| Compound | Case | Method | Remark | Result |
|---|---|---|---|---|
| a free-standing (100) film of 6 cation layers cut from polar orthorhombic (Pca21) ZrO2 | polar axis c, 1×2 cell, bare, doped with 1 Si for Zr per 51 Å² cell, dopants in the middle layers | PBEsol on r2SCAN+rVV10 geometries | not checked against measurements; includes the doped film's leaving its phase | Si solution energy E_sol (α-cristobalite as source, monoclinic ZrO₂ as by-product) 0.211 eV per Si; abs. change in face-to-face E_vac offset (doped vs. undoped) 0.03 eV |
| unsupported (101) nanosheet comprising 6 cationic layers of t-HfO₂ (P42/nmc) | indexed on a 3.6 × 3.6 × 5.2 Å cell, 1×2 cell, bare, doped with 1 Si for Hf per 89 Å² cell, dopants in the middle layers | one-shot HSE06 on r2SCAN+rVV10 orbitals and geometries | not checked against measurements | Si solution energy E_sol (α-cristobalite as source, monoclinic HfO₂ as by-product) 0.910 eV per Si |